compound & space group & system & method & result \\
\hline
2H-SnS2 & P-3m1 & +2.4% shear strain between [0001] and [11-20] & PET-OMat-S+D3(BJ) (machine-learned potential) & strain energy per atom 0.311 meV atom⁻¹; shearing stress 0.155 GPa \\
Ca4PCl5 & C2/m & +2% uniaxial strain along [100] & r2SCAN meta-GGA & strain energy per atom 2.138 meV atom⁻¹; uniaxial tensile stress (negative in compression) 1.207 GPa \\
ordered SnS$_{0.4}$Te$_{0.6}$ & Cm & +1% equibiaxial strain in (001) & DFT (PBEsol) & strain energy per atom 1.028 meV atom⁻¹; half-trace of the in-plane stress tensor (compression negative) 0.575 GPa \\
Pb3SnSeTe3 & P4/mmm & +3% biaxial strain in the (001) plane & DFT-LDA & strain energy per atom 23.58 meV atom⁻¹; half-trace of the in-plane stress tensor (compression negative) 3.747 GPa \\
beta-selenium(IV) oxide & Pmc2$_1$ & +1.6% equibiaxial strain in (001) & optB88-vdW & strain energy per atom 1.434 meV atom⁻¹; half-trace of the in-plane stress tensor (compression negative) 1.118 GPa \\
Ga$_2$SeTe$_2$ & Imm2 & +1% equibiaxial strain in (001) & DFT-LDA & strain energy per atom 1.055 meV atom⁻¹; half-trace of the in-plane stress tensor (compression negative) 0.695 GPa \\
silver lithium lanthanum phosphide AgLi$_2$LaP$_2$ & P-3m1 & -1.5% [0001] uniaxial strain & DFT-LDA & strain energy per atom 1.647 meV atom⁻¹; uniaxial tensile stress (negative in compression) -2.012 GPa \\
YRu$_2$GeSi & I4mm & +3% equibiaxial strain in (001) & r2SCAN meta-GGA & strain energy per atom 27.88 meV atom⁻¹; half-trace of the in-plane stress tensor (compression negative) 8.513 GPa \\